- Al₃In₃SbP₂As₃ [P31m]: r²SCAN volume 25.6 Å^3/atom
- B2 AlIr [Pm3̄m]: GGA-PBEsol volume 13.4 Å^3/atom